DFT results

## chalcopyrite cadmium germanium diarsenide (I4̄2d), Mn replacing Cd (Mn(Cd)), 1 of 8 replaced
HSE06 results
remark: doubtful: it includes the strain energy of another functional's geometry
ΔE_sub: -0.31 eV

## AuGaS2 (R-3m), Br substituting for S, 7.14% Br
vdW-DF3-opt2 results
theoretical maximum gap around the Fermi energy: 0.647 eV
theoretical energy gap between occupied and unoccupied states: 0.000 eV

## Ge₂SiSnZr₄ (Cm)
PET-OMat-S (machine-learned potential) results
transverse elastic wave velocity in the polycrystal: 2.925 km s⁻¹
elastic-constant Debye temperature T_D: 359.0 K

## Rh₃Ta₂ (Fdd2), (010) facet, 6.6 Å thick
LDA results
DOS near E_F (about ±0.2 eV): 0.970 states/eV per atom

## VBr2I (Cmcm), Se substituting for Br, 1 in 16
rVV10 results
DOS near E_F (about ±0.4 eV): 0.599 states/eV per atom
spin polarization around the Fermi energy: 92.14 %
net spin magnetic moment per cell: 15 μ_B
maximum site-projected spin moment: 1.891 μ_B

## Au5In (P2/m), (110) surface, 5.7 Å film
WC results
remark: doubtful: the cells may differ in a second way, such as a distortion that only some of them made, so their differences needn't come from the stated change
electron work function: 4.79 eV

## FeLaSn₃ (I4mm), Ni replacing Fe (Ni(Fe)), 1 of 5 replaced
HSE06 results
DOS near E_F (about ±0.4 eV): 0.347 states/eV per atom

## AuMnSe₄ (P2/m)
PET-OMat-S (machine-learned potential) results
ΔE_f: -0.25 eV per atom

## F₅VZn (C2/c), neutral Zn vacancy defect (Va(Zn)), 28-atom supercell
r²SCAN+rVV10 results
net spin magnetic moment per cell: 6 μ_B
maximum site-projected spin moment: 1.235 μ_B

## Se₅SiY₅ (C2/m), (100) facet, 6.1 Å thick
LDA results
remark: doubtful: it includes the strain energy of another functional's geometry
surface energy per unit area: 1.51 J/m²

## YAP (yttrium monoaluminate), Pb replacing Y (Pb(Y)), 1 of 8 replaced
rSCAN results
net spin magnetic moment per cell: 1 μ_B
maximum site-projected spin moment: 0.229 μ_B

## GeLa₂Ni₄P₃ (Cmm2)
r²SCAN+SOC results
DOS near E_F (about ±0.4 eV): 0.509 states/eV per atom

## Ti4VGe3 (C2/c), Mo substituting for V, 1 in 4
PET-OMat-S (machine-learned potential) results
ΔE_sub: 0.08 eV

## ClNiO₃Sr₂ (P4/nmm), (100) facet, 7.6 Å thick
r²SCAN results
conduction band minimum below the vacuum level: 4.81 eV

## greenockite (cadmium(II) sulfide)
optPBE-vdW results
theoretical maximum gap around the Fermi energy: 1.136 eV
theoretical energy gap between occupied and unoccupied states: 1.136 eV
measured: band gap = 2.4 eV (bulk)

## Li₃O₄Ru (P2/c), neutral O vacancy defect (Vac(O)) (next to 4 Li and 2 Ru), 32-atom supercell
DD-r²SCANH results
theoretical maximum gap around the Fermi energy: 2.093 eV
theoretical energy gap between occupied and unoccupied states: 2.093 eV
net spin magnetic moment per cell: 0.000 μ_B
maximum site-projected spin moment: 1.802 μ_B

## CuNb₂Zn₃ (P6₃/mmc)
HSE03 results
DOS near E_F (about ±0.4 eV): 0.713 states/eV per atom

## Al₃CoNiRh (P4mm), (110) facet, 4.1 Å thick
BEEF-vdW results
DOS near E_F (about ±0.2 eV): 0.741 states/eV per atom
maximum site-projected spin moment: 0.004 μ_B

## Fe₁₃Ir₃ (P4/mmm)
LDA results
DOS near E_F (about ±0.4 eV): 0.979 states/eV per atom
spin polarization around the Fermi energy: 3.48 %
maximum site-projected spin moment: 2.562 μ_B

## BiGaSn (I4mm), (100) facet, 12.0 Å thick
HSE06 results
theoretical band gap E_g: 0.00 eV

## FeHf₆Ni (C2/m), neutral interstitial H atom (Hᵢ), 32 atoms per supercell, pure elements as reference
r²SCAN+rVV10 results
ΔE_f: -0.71 eV

## Pt5S4Se5Te (P3m1), neutral S-on-Se antisite (site 4 of 5), 45-atom cell, from the pure elements
r²SCAN+D3(BJ)+SOC results
remark: doubtful: it includes the strain energy of another functional's geometry
ΔE_f: -0.13 eV

## AgO₂Pt (C2/m), (110) facet, 8.8 Å thick
mBEEF results
conduction band minimum below the vacuum level: 5.85 eV

## C₁₂Ca (P6/mmm), freestanding sheet, 1L
LDA results
electron work function: 3.85 eV